When the Co impurity on the (0001) surface of ruthenium metal (P6_3/mmc, hexagonal) (unreconstructed, with the B step (close-packed, with a triangular microfacet), on the vicinal (01-19) surface with terraces 10.5 Å wide on average, between A and B steps in turn, one Co per 8.1 Å of step, with Co in place of a top-layer Ru atom at the step's foot) is calculated with LDA on rescaled PBEsol geometries, the μ(Co) is 0.0 μ_B.
We ran DFT-r2SCAN on an In atom (bonded to 6 O at 2.11 to 2.35 Å) in amorphous In-Ga mixed oxide with a molar In-to-Ga ratio of 1:1 (defect-free, quenched sample 6) (remark: such values missed their lab check, which had only other elements; a learned potential made the glass) and found that its C_Q (e²qQ/h) of ¹¹⁵In is 267 MHz and its EFG asymmetry parameter η is 0.10.
We ran rev-vdW-DF2 on the band of the symmetric Ge-B stretch of BH2 bonded to two Ge (one mode per cell) at the reacting site after the step B2H6(g) → BH3* + BH3(g) (at two bonded surface atoms (bare Ge and bare Ge)) on (110)-oriented silicon with hydrogen surface termination outside the reaction site (1.3 nm² cell) (remark: the product may have lower forms) and found that its harmonic vibrational frequency is 386 cm-1.
When a C atom (in C6O5W; bonded to W, and to 3 Al of the surface) of reacted W(CO)6 (split into C6O5W (on Al) and O (on Al)) on adsorbate-free Al(111) (coverage 0.91 per nm²) is calculated with r2SCAN+rVV10 (remark: other products may be lower), the r(C-W) is 2.34 angstrom, the carbon–aluminum bond distance to the surface is 1.93 angstrom and the z coordinate relative to the highest non-hydrogen atom of the slab without adsorbate is 1.2 angstrom.
When the band of the bend of OH bonded to two Hf (mixed with the symmetric Hf-O stretch of OH bonded to two Hf; the 6th highest in wavenumber of 6 such; 2 modes per cell) on amorphous HfO2 with 6.7 OH per nm² (1.2 nm² cell) is calculated with r2SCAN+rVV10 (remark: one small patch, and a learned potential made the glass; less sure, as it couples to atoms that were held), the proportion of the band due to the named motion is 45 %.
We ran r2SCAN+rVV10 on HNMe2 adsorbed on bare Au(111) (coverage 0.86 per nm², intact) (remark: the real surface's reconstruction is left out) and found that its min. d(N–Au), adsorbate N to surface Au is 2.36 angstrom and its largest change in C-N bond length on adsorption is 0.015 angstrom.
We ran dielectric-dependent r2SCAN hybrid on r2SCAN geometries on Be replacing Al at an edge-type threading dislocation with an a-type Burgers vector in aluminum nitride (P6_3mc, hexagonal) (Burgers vector 1/3⟨11-20⟩, line along [0001], glide plane (1-100), core structure: 4 ring, one defect per 10.0 Å of line) (remark: the same calculation in r2SCAN missed its lab check in Si; the clean core has a lower form, which was corrected for) and found that its dislocation binding energy of the defect with charge -1, positive if attractive is 1.89 eV.
We ran DFT-r2SCAN on a Ga atom (bonded to 4 O; 3.37 Å from the defect) at an O vacancy with one H 3.9 Å away (charge -1; as H on metal; the missing O was bonded to 1 In, 2 Ga and 1 Zn; the metals nearest to the vacant site are Zn at 1.5 Å, Ga at 1.8 Å, Ga at 2.1 Å, Zn at 2.6 Å and In at 3.6 Å) in amorphous In-Ga-Zn-O (In:Ga:Zn = 2:3:1) (remark: such values missed their lab check; a learned potential made the glass; metals trap two of the electrons, and in HSE06 such forms are almost never as stable as charge +1) and found that its ⁷¹Ga quadrupolar coupling constant C_Q is -14.4 MHz and its EFG asymmetry parameter η is 0.82.
When silicon carbide (F-43m, cubic) (in shear on (001) along [100], other stresses relaxed) is calculated with DFT-r2SCAN, the bond distance r_Si–C (bond with the largest elongation, shear strain 0%) is 1.886 angstrom, the bond distance r_Si–C (bond with the largest elongation, shear strain 1.4%) is 1.892 angstrom, the bond distance r_Si–C (bond with the largest elongation, shear strain 3.5%) is 1.901 angstrom, the bond distance r_Si–C (bond with the largest elongation, shear strain 7%) is 1.917 angstrom, the bond distance r_Si–C (bond with the largest elongation, shear strain 10.5%) is 1.936 angstrom and the bond distance r_Si–C (bond with the largest elongation, shear strain 14%) is 1.956 angstrom.
When the reaction Mo((CH3)3CN)2(N(CH3)2)2* → Mo((CH3)3CN)2(CH3NCH2)(N(CH3)2)* + H* on Mo(321) precovered with 5.4 Si per nm² (1.67 nm² cell) is calculated with harmonic transition-state theory on rev-vdW-DF2 (remark: this method missed its lab check on clean surfaces' barriers; may be too fast, as any rise to the separated fragments isn't counted), the log10(kf/s⁻¹) at 200 °C is 9.2, the log10(kf/s⁻¹) at 300 °C is 10.0, the log10(kf/s⁻¹) at 400 °C is 10.6 and the base-10 logarithm of the reactive sticking coefficient at 300 °C is 0.0.
When Zr(Sb) in BiSbTe3 (P2/m, monoclinic) (an ordered alloy, with the pure elements as reservoirs) is calculated with rev-vdW-DF2 with HSE06 band edges (remark: an unsure finite-size correction; not checked against measurements), the energy of defect formation with the Fermi level at the gap centre is -1.76 eV and the energetically most favorable charge state, Fermi level halfway between VBM and CBM is 1 e.
We ran DFT-HSE06 on Zn on Al's site near the interface of amorphous Al2O3 on amorphous InGaZnO4 (5.0 Å into the amorphous Al2O3 from interface 1, at a site bonded to 5 O) (remark: one site in one model; not converged with the cell's size; this method missed its lab check) and found that its Hubbard U of the defect level, U_eff, with q = 0 as the middle charge state is 1.22 eV.
We ran DFT-HSE06 on Al(Zr)–Ga(Zr) in monoclinic zirconium oxide (P2_1/c, monoclinic) (in its lowest form at each charge) (remark: not checked against measurements) and found that its ΔEf (q = 0) at a hydrostatic volume change ΔV/V0 = -1.5% is -81 meV, its ΔEf (q = 0) at a hydrostatic volume change ΔV/V0 = +1.5% is 78 meV, its ΔE_form (-2% biaxial strain, (001) plane, q = 0) is -562 meV, its ΔE_form (+2% biaxial strain, (001) plane, q = 0) is 310 meV, its ΔEf (q = 0) at -1% strain under uniaxial stress along [100] is -74 meV and its ΔEf (q = 0) at +1% strain under uniaxial stress along [100] is 67 meV.
We ran r2SCAN+rVV10 on a parallel bilayer of GaS sliding from AbbA BccB to AbbA CaaC stacking (at +2% biaxial strain, sites lettered from the bottom, anions in capitals) (remark: not checked against measurements; the shear stress is rough) and found that its maximum interfacial shear stress between the sliding layers is 306 MPa.
We ran r2SCAN+rVV10 on a top Mn atom (originally bonded to 5 Cl) carrying 1 THF on (10-14) MnCl2 surface (1.58 nm² cell) and found that its Bader charge of the Mn atom is 1.46 e, its summed ligand Bader charge is 0.05 e, its outward shift of the Mn atom is 0.29 angstrom, its shortest Mn-surface bond distance, d_min is 2.46 angstrom and its residual coordination number of the Mn atom to the surface is 5.
We ran rev-vdW-DF2 on a bilayer of GaSe-type GaInS2 (S-In-Ga-S from the bottom) on SnSe2 in AbC CbbC stacking (sites lettered from the bottom, anions in capitals, strained to a common lattice) (remark: not checked against measurements; sensitive to the choice of valence shells) and found that its energy relative to AbC AccA stacking is 72.63 meV per unit cell and its vertical separation between the closest atomic planes of neighboring layers is 3.678 angstrom.